Computed values

When Nb6FeGa2 (#189) is calculated with DFT-r2SCAN, the electrons per atom (filled shells, Ga 4p) is 2.3 and the band centre from the Fermi level (filled shells, Ga 4p) is -2.52 eV. We ran DFT-r2SCAN on LaMg2AuGa (I4mm) and found that its electrons per atom (filled shells, La 5d) is 2.2, its band centre from the Fermi level (filled shells, La 5d) is -1.81 eV, its electrons per atom (filled shells, La 4f) is 0.1, its band centre from the Fermi level (filled shells, La 4f) is -1.28 eV, its electrons per atom (filled shells, Au 5d) is 9.7 and its band centre from the Fermi level (filled shells, Au 5d) is -4.89 eV. When monostrontium ruthenate (#65) is calculated with DFT-r2SCAN, the electrons per atom (filled shells, Ru 4d) is 6.0, the band centre from the Fermi level (filled shells, Ru 4d) is -4.26 eV, the electrons per atom (filled shells, O 2p) is 5.0 and the band centre from the Fermi level (filled shells, O 2p) is -4.37 eV. We ran DFT-r2SCAN on CaBi2RhO6 (#14) and found that its electrons per atom (filled shells, Bi 6s) is 1.7, its band centre from the Fermi level (filled shells, Bi 6s) is -9.30 eV, its electrons per atom (filled shells, Bi 6p) is 1.4, its band centre from the Fermi level (filled shells, Bi 6p) is -4.34 eV, its electrons per atom (filled shells, Rh 4d) is 7.0 and its band centre from the Fermi level (filled shells, Rh 4d) is -3.21 eV. When Ni2Rh (#15) is calculated with DFT-r2SCAN, the electrons per atom (filled shells, Ni 3d) is 8.7, the band centre from the Fermi level (filled shells, Ni 3d) is -2.26 eV, the electrons per atom (filled shells, Rh 4d) is 8.3 and the band centre from the Fermi level (filled shells, Rh 4d) is -3.09 eV. We ran r2SCAN+rVV10 on BaLaIr (#164) and found that its electrons per atom (filled shells, Ir 5d) is 8.2 and its band centre from the Fermi level (filled shells, Ir 5d) is -2.47 eV. When W5Rh6Pt (#71) is calculated with DFT-r2SCAN, the electrons per atom (filled shells, W 5d) is 4.8, the band centre from the Fermi level (filled shells, W 5d) is -3.23 eV, the electrons per atom (filled shells, Rh 4d) is 8.2, the band centre from the Fermi level (filled shells, Rh 4d) is -3.39 eV, the electrons per atom (filled shells, Pt 5d) is 8.8 and the band centre from the Fermi level (filled shells, Pt 5d) is -4.17 eV. We ran r2SCAN+rVV10 on C22H16AgN2O8S8 (#2) and found that its electrons per atom (filled shells, Ag 4d) is 9.7, its band centre from the Fermi level (filled shells, Ag 4d) is -4.58 eV, its electrons per atom (filled shells, C 2p) is 2.4, its band centre from the Fermi level (filled shells, C 2p) is -6.79 eV, its electrons per atom (filled shells, O 2p) is 4.0 and its band centre from the Fermi level (filled shells, O 2p) is -6.47 eV.